Computed values

Zr in place of Hf at the 180° domain wall on (010) in polar orthorhombic (Pca21) Hf0.5Zr0.5O2, with the tetragonal pattern kept and the polar layers in register, cations ordered in planes that alternate along c, at -2% biaxial strain across the polar axis, charge 0, defect at (0, 0, 0) of the non-polar parent's cell, one defect per 53 Å² of wall by r²SCAN+rVV10 -> distance from Zr to its nearest bonded neighbor at the lowest-energy domain-wall site 2.07 Å, Bader charge on Zr at the lowest-energy domain-wall site 2.70 e, shortest bond length of Zr in the energetically favored domain 2.02 Å, Bader partial charge of the zirconium atom in its preferred domain 2.69 e
substitutional Zr_Ti at the 180° domain boundary on (100) in tetragonal PbTiO3, a and b constrained to SrTiO3 substrate values, total defect charge q = 0, defect at x, y, z = (0.5, 0.5, 0.5) in the non-polar parent phase cell, one per 65 Å² of wall area by r²SCAN+rVV10 -> distance from Zr to its nearest bonded neighbor at the lowest-energy domain-wall site 2.03 Å, Bader charge on Zr at the lowest-energy domain-wall site 2.65 e, shortest bond length of Zr in the energetically favored domain 1.96 Å, Bader partial charge of the zirconium atom in its preferred domain 2.63 e
Zr in place of Hf at the 180° domain wall on (010) in polar orthorhombic (Pca21) HfO2, with the tetragonal pattern reversed and the polar layers in register, which is locally Pbca, charge 0, defect at (0, 0, 0) of the non-polar parent's cell, one defect per 53 Å² of wall by r²SCAN+rVV10 -> distance from Zr to its nearest bonded neighbor at the lowest-energy domain-wall site 2.04 Å, Bader charge on Zr at the lowest-energy domain-wall site 2.69 e, shortest bond length of Zr in the energetically favored domain 2.03 Å, Bader partial charge of the zirconium atom in its preferred domain 2.69 e
Zr_Ga at the 180° (10-10) domain wall in wurtzite GaN, inversion boundary IDB* with zigzag structure, defect with q = +1, periodic wall area 99 Å² per defect by r²SCAN+rVV10 -> distance from Zr to its nearest bonded neighbor at the lowest-energy domain-wall site 2.04 Å, Bader charge on Zr at the lowest-energy domain-wall site 2.32 e, shortest bond length of Zr in the energetically favored domain 2.05 Å, Bader partial charge of the zirconium atom in its preferred domain 2.31 e